[r2SCAN, against HSE06's band edges] LuAgS2 [R-3m], P on S's site: defect's acceptor level, above the valence-band top = 1.08 eV, defect's deepest level, from the nearer band edge = 1.08 eV, peak energy of the acceptor's emission = 1.49 eV, defect's classical barrier to capture = 1.36 eV
[r2SCAN, against HSE06's band edges] RbGeON [Ima2], Ga-on-Ge substitution: defect's acceptor level, above the valence-band top = 1.44 eV, defect's deepest level, from the nearer band edge = 1.44 eV
[r2SCAN, against HSE06's band edges] YBiO4 [P2/c], Cr-on-Y substitution: defect's acceptor level, above the valence-band top = 2.08 eV
[r2SCAN, against HSE06's band edges] NaZn2AlO4 [Pmn21], Li-on-Zn substitution: defect's acceptor level, above the valence-band top = 1.35 eV, defect's deepest level, from the nearer band edge = 1.35 eV
[r2SCAN+rVV10, against HSE06's band edges] CdBeTe2 [I-42d], Sb-on-Te substitution: defect's acceptor level, above the valence-band top = 0.60 eV, defect's deepest level, from the nearer band edge = 0.60 eV, peak energy of the acceptor's emission = 1.90 eV, defect's classical barrier to capture = 3.78 eV
[r2SCAN, against HSE06's band edges] GaO [Pbca], N-on-O substitution: defect's acceptor level, above the valence-band top = 1.12 eV, defect's deepest level, from the nearer band edge = 1.12 eV
[r2SCAN, against HSE06's band edges] RbNaCu2Te2 [P-3m1], interstitial H: defect's acceptor level, above the valence-band top = 0.40 eV, defect's deepest level, from the nearer band edge = 0.40 eV
[r2SCAN+rVV10, against HSE06's band edges] ZnBeS2 [Pna21], P-on-S substitution: defect's acceptor level, above the valence-band top = 1.22 eV, defect's deepest level, from the nearer band edge = 1.22 eV, peak energy of the acceptor's emission = 3.01 eV, defect's classical barrier to capture = 5.12 eV